DFT results

MgZnCl4 in I-4 by PET-MAD-S 1.6 (machine-learned potential) => enthalpy of mixing ΔH_mix from the I-42d end members ZnCl2 and MgCl2 3.523 meV/atom